{"compound": "chalcopyrite CuBSe₂", "method": "DD-RSH-CAM with spin-orbit coupling", "calculated Eg^dir − Eg (DD-RSH-CAM) [eV]": 0.00}
{"compound": "(1 0 1) FeB-type ZrGe surface", "system": "slab: large", "method": "RPBE", "H adsorption energy (RPBE) [eV]": -0.816}
{"compound": "tetragonal ScMgAl₂", "space_group": "No. 123", "system": "Cᵢ", "method": "r2SCAN meta-GGA", "binding energy of an extra carbon atom to the host lattice [eV]": -0.20, "volume occupied by a single inserted C atom [Å^3]": 7.5, "change in total cell magnetisation on addition of one carbon atom [μ_B]": 0.00}
{"compound": "rhombohedral CuTi₆N₄", "space_group": "No. 166", "method": "r2SCAN meta-GGA", "remark": "the magnetic order is undecided", "maximum on-site magnetic moment [μ_B]": 0.13, "saturation magnetic polarisation Js [T]": 0.05, "absolute DOS spin polarization at EF [%]": 15, "min(E_non-FM) − EFM [meV per magnetic atom]": 1}